Q: What does r²SCAN give for CsRbCdSnCl6 in R3?
A: The hole eff. mass (directional harmonic avg.) is 0.685 m₀.